Simulation summary

HfZr3 (P6/mmm), (10-10) surface
functional: r2SCAN
E_surf: 2.08 J m⁻²

Ca3Cu4Sn4 (Immm), (110) facet
functional: r2SCAN
E_surf: 0.89 J m⁻²

La8Sc7VO24 (P-1), (02-3) facet
functional: r2SCAN
E_surf: 1.24 J m⁻²

TlBiP2S6 (P21), (10-1) surface
functional: r2SCAN+rVV10
E_surf: 0.25 J m⁻²

MoF3 (R-3c), (10-14) facet
functional: r2SCAN+rVV10
E_surf: 1.30 J m⁻²

Ag7CdCr8Hf8S32 (Fmm2), (110) facet
functional: r2SCAN
E_surf: 0.59 J m⁻²

Cu2GeSeS2 (Imm2), (112) facet
functional: r2SCAN
E_surf: 0.47 J m⁻²

half-Heusler MnCoSb (F-43m), (111) surface
functional: r2SCAN
E_surf: 1.37 J m⁻²

Bi8Se9 (R-3m), (01-15) surface
functional: r2SCAN+D4
remark: perhaps lowered by a distortion
E_surf: 0.44 J m⁻²

cuprite (Cu2O), (221) facet
functional: r2SCAN
E_surf: 0.86 J m⁻²

In4SnSe8 (R3m), (11-20) facet
functional: r2SCAN
E_surf: 0.31 J m⁻²

K8Ag8Bi7RhCl40 (P-1), (112) facet
functional: r2SCAN
E_surf: 0.15 J m⁻²

TlAuBr4 (C2/c), (11-2) surface
functional: r2SCAN+rVV10
remark: may be polar
E_surf: 0.26 J m⁻²

AgCd2AlO4 (I-42m), (101) facet, another cut
functional: r2SCAN
remark: may be polar
E_surf: 1.18 J m⁻²

Cu3GeS4 (I-42m), (110) facet
functional: r2SCAN
E_surf: 0.58 J m⁻²

ordered InSb0.5P0.5 (I-42d), (101) facet
functional: r2SCAN
E_surf: 0.68 J m⁻²

PrNiGe3 (Cmmm), (131) facet, no spin
functional: r2SCAN
E_surf: 1.05 J m⁻²

K2Zn3SiP4 (Ibam), (001) facet
functional: r2SCAN
remark: may be polar
E_surf: 0.88 J m⁻²

Ho2PtGa8 (P4/mmm), (001) facet
functional: r2SCAN
E_surf: 0.89 J m⁻²

TiV5C4 (C2/m), (101) facet
functional: PBEsol
E_surf: 2.70 J m⁻²

TmAgSn (P63mc), (0001) facet
functional: r2SCAN+rVV10
E_surf: 1.60 J m⁻²

MgNi2O3 (Immm), (103) facet
functional: r2SCAN+U
E_surf: 1.12 J m⁻²

antiperovskite Ni3InN, (100) facet, no spin
functional: r2SCAN
E_surf: 1.28 J m⁻²

Nb3Ga (P42/n), (110) surface
functional: r2SCAN+rVV10
E_surf: 2.19 J m⁻²